DFT results

Crystal, Symmetry, Theory, Result
quicklime (CaO), P6₃/mmc, r²SCAN, elastic modulus c11 125 GPa; elastic modulus c12 96.5 GPa; elastic modulus c13 50.0 GPa; elastic modulus c33 207 GPa; elastic modulus c44 63.6 GPa
Hf2AsPS2, Imm2, r²SCAN, elastic modulus c44 69.7 GPa; elastic modulus c55 60.3 GPa; elastic modulus c66 91.9 GPa
YBiRu2O7, Imma, r²SCAN, elastic modulus c44 86.8 GPa; elastic modulus c55 88.7 GPa; elastic modulus c66 88.7 GPa
RuAg2Zn5, I4/mmm, r²SCAN, elastic modulus c11 160 GPa; elastic modulus c12 103 GPa; elastic modulus c13 113 GPa; elastic modulus c33 149 GPa; elastic modulus c44 73.6 GPa; elastic modulus c66 69.1 GPa
cubic ye'elimite (calcium sulfoaluminate), -, r²SCAN, elastic modulus c11 115 GPa; elastic modulus c12 82.9 GPa; elastic modulus c44 41.3 GPa
La₂Ir₄InSb₃, P4̄m2, r²SCAN, elastic modulus c11 184 GPa; elastic modulus c12 96.8 GPa; elastic modulus c13 132 GPa; elastic modulus c33 196 GPa; elastic modulus c44 47.2 GPa; elastic modulus c66 41.0 GPa
HfVMn, Imma, r²SCAN, elastic modulus c44 62.3 GPa; elastic modulus c55 69.4 GPa; elastic modulus c66 62.2 GPa
ordered Mg₂.₅Zn₀.₅In, I4/mmm, r²SCAN, elastic modulus c11 73.2 GPa; elastic modulus c12 34.3 GPa; elastic modulus c13 32.0 GPa; elastic modulus c33 73.0 GPa; elastic modulus c44 18.4 GPa; elastic modulus c66 24.7 GPa
TiNb₂Te₄, C2/m, r²SCAN, elastic modulus c44 48.1 GPa; elastic modulus c55 36.3 GPa; elastic modulus c66 39.6 GPa; elastic modulus c15 -10.8 GPa; elastic modulus c25 12.4 GPa; elastic modulus c35 4.6 GPa
Sr2CuRh3O8, Cm, r²SCAN, elastic modulus c11 191 GPa; elastic modulus c12 109 GPa; elastic modulus c13 71.7 GPa; elastic modulus c22 221 GPa; elastic modulus c23 81.9 GPa; elastic modulus c33 177 GPa
ZnCrSF5, P1, r2SCAN+U, elastic modulus c44 30.6 GPa; elastic modulus c55 12.3 GPa; elastic modulus c66 12.0 GPa; elastic modulus c14 6.3 GPa; elastic modulus c15 4.2 GPa; elastic modulus c16 3.4 GPa
Ti₂SnS₄, C2/m, r²SCAN, elastic modulus c44 41.7 GPa; elastic modulus c55 25.3 GPa; elastic modulus c66 13.8 GPa; elastic modulus c15 -7.3 GPa; elastic modulus c25 2.1 GPa; elastic modulus c35 -21.3 GPa
MgCoSi, Pnma, r²SCAN, elastic modulus c11 213 GPa; elastic modulus c12 55.0 GPa; elastic modulus c13 88.0 GPa; elastic modulus c22 250 GPa; elastic modulus c23 101 GPa; elastic modulus c33 206 GPa
MgAuF5, P-1, r²SCAN, elastic modulus c45 -23.8 GPa; elastic modulus c46 -1.6 GPa; elastic modulus c56 6.0 GPa
YMoB₃, P2₁/m, r²SCAN, elastic modulus c46 6.3 GPa
Ca₅Al₂Si₃O₁₄, C2/c, r²SCAN, elastic modulus c11 320 GPa; elastic modulus c12 120 GPa; elastic modulus c13 72.7 GPa; elastic modulus c22 322 GPa; elastic modulus c23 68.8 GPa; elastic modulus c33 386 GPa
Ba₂SrCaSb₂O, Immm, r2SCAN+rVV10, elastic modulus c44 21.6 GPa; elastic modulus c55 20.2 GPa; elastic modulus c66 47.8 GPa
Er5Sb3, P63/mcm, r2SCAN+rVV10, elastic modulus c11 146 GPa; elastic modulus c12 66.2 GPa; elastic modulus c13 35.3 GPa; elastic modulus c33 136 GPa; elastic modulus c44 41.0 GPa
C₉H₁₈ClN, P2₁, r2SCAN+rVV10, elastic modulus c11 26.4 GPa; elastic modulus c12 9.0 GPa; elastic modulus c13 6.2 GPa; elastic modulus c22 19.9 GPa; elastic modulus c23 10.6 GPa; elastic modulus c33 23.3 GPa
Ta₅Au, Cmmm, r²SCAN, elastic modulus c44 52.9 GPa; elastic modulus c55 73.0 GPa; elastic modulus c66 83.7 GPa
MnTi₄N₅, I4/m, r²SCAN, elastic modulus c16 -6.6 GPa
Zr₂V₃Ir, P6₃/mmc, r²SCAN, elastic modulus c11 264 GPa; elastic modulus c12 124 GPa; elastic modulus c13 158 GPa; elastic modulus c33 267 GPa; elastic modulus c44 69.0 GPa
Cs₂U₃TaO₁₂, C2/m, r2SCAN+U, elastic modulus c46 7.1 GPa
NbIrAl, P6̄2m, r²SCAN, elastic modulus c11 364 GPa; elastic modulus c12 197 GPa; elastic modulus c13 132 GPa; elastic modulus c33 351 GPa; elastic modulus c44 99.4 GPa
CaY₂SnC, P4/mmm, r²SCAN, elastic modulus c11 178 GPa; elastic modulus c12 34.2 GPa; elastic modulus c13 25.1 GPa; elastic modulus c33 152 GPa; elastic modulus c44 56.8 GPa; elastic modulus c66 68.9 GPa
RbGeB₃O₇, Pna2₁, r²SCAN, elastic modulus c11 66.2 GPa; elastic modulus c12 19.7 GPa; elastic modulus c13 17.6 GPa; elastic modulus c22 38.8 GPa; elastic modulus c23 14.5 GPa; elastic modulus c33 125 GPa
La5ZnSe4, I4/mmm, r2SCAN+rVV10, elastic modulus c11 98.6 GPa; elastic modulus c12 88.0 GPa; elastic modulus c13 20.6 GPa; elastic modulus c33 155 GPa; elastic modulus c44 19.1 GPa; elastic modulus c66 72.7 GPa
Y₃Rh₄P₄, Immm, r²SCAN, elastic modulus c44 75.3 GPa; elastic modulus c55 86.0 GPa; elastic modulus c66 73.2 GPa
DyRu₂SiC, Cmcm, r²SCAN, elastic modulus c44 68.1 GPa; elastic modulus c55 112 GPa; elastic modulus c66 81.1 GPa
Sc₂Au₆In, C2/m, r²SCAN, elastic modulus c46 3.3 GPa
CrFe₂Ni, I4/mmm, r²SCAN, elastic modulus c11 233 GPa; elastic modulus c12 167 GPa; elastic modulus c13 95.5 GPa; elastic modulus c33 236 GPa; elastic modulus c44 119 GPa; elastic modulus c66 174 GPa
Mg3AuZn2, Cmmm, r²SCAN, elastic modulus c44 58.8 GPa; elastic modulus c55 58.8 GPa; elastic modulus c66 9.1 GPa